Computed values

- (101)-oriented TiO<sub>2</sub>/HfO<sub>2</sub> superlattice in the rutile structure, layer thicknesses of 3 and 1 cation planes, stress-free P21/c structure, axes labeled as in ideal rutile: r2SCAN+rVV10 (remark: not checked against measurements; the rutile cell can't hold a distortion that may lower it; functionals disagree on whether it's polar; undoped rutile TiO2 comes out much too soft) ionic contribution to the polarization based on formal charges 0.0 μC cm⁻²
- theta-Al<sub>2</sub>O<sub>3</sub>, O monovacancy complexed with a F substitutional on O, charge 0, spin 1/2, on the O site with 3 Al at a mean 1.83 Å and the O site with 3 Al at a mean 1.79 Å, about C1 symmetry, nucleus: O with 4 Al at 1.79 to 2.04 Å, 3.06 Å from the atom with the most spin: DD-PBE0 on HSE06 geometries ¹⁷O A<sub>iso</sub> -62.6 MHz, anisotropic ¹⁷O hyperfine coupling constant b (A∥ = a + 2b) -6.16 MHz, C<sub>Q</sub>(¹⁷O) -1.30 MHz, Voronoi spin population of the atom 0.054 electrons
- amorphous SiO2 with 4.1 OH per nm², C atom (in C12H28HfO4; bonded to H, O and 2 C; C-O 1.48 Å, C-C 1.51 Å) of reacted Hf(OiPr)4 (split into C9H21HfO3 (on O) and C3H7O (on Si)), coverage 0.34 per nm²: PBEsol ΔSCF on r2SCAN+rVV10 geometries (remark: its lab check passed, but had no case like this; one small patch, and a learned potential made the glass; the surface is metastable, as it has a lower form; other products may be lower) C 1s binding energy (referenced to the vacuum level of the adsorbate-free surface, calibrated to one measured line) 292.11 eV
- monoclinic Ga<sub>2</sub>O<sub>3</sub>, O monovacancy complexed with an Al substitutional on Ga, with the O site 3-coordinated by Ga (⟨d⟩ = 1.91 Å) and the Ga site 6-coordinated by O (⟨d⟩ = 2.00 Å), net spin moment 1 μ_B at q = +1, 0 μ_B at q = 0, q = 0 metastable: HSE06 (remark: one charge is never the lowest (negative U); the pair isn't bound at some charges; the host also self-traps holes; such energies were too low in their lab check) vertical photoluminescence energy for hole capture at charge 0 0.99 eV, vertical photoionisation energy for hole release from charge state +1 4.07 eV